Crystal; Space group; Case; Functional; Specific surface energy [J/m²]
PtNi3; C2/m; (100) surface, 4.2 Å film; DFT (PBE); 1.78